Computed values

[r²SCAN] BaGaSbF (P4/nmm): lattice constant a = 4.862 Å, lattice constant c = 8.418 Å, density = 5.804 g/cm³, mean distance to the nearest neighbour = 2.748 Å, shortest distance between two atoms = 2.713 Å